According to PBEsol, substitutional Ir (IrGe) in germanium (charge-neutral, 1 unpaired spin) (remark: from a small supercell, whose images affect the defect strongly; the host's gap nearly or wholly closes in this functional; sensitive to a small gap between the defect's levels) has an Ir self-force constant along the softest principal axis of 16.6 eV/Å², an intermediate principal value of the onsite force-constant tensor Φii of the iridium atom of 16.6 eV/Å² and an on-site IFC of Ir (stiffest axis) of 18.1 eV/Å².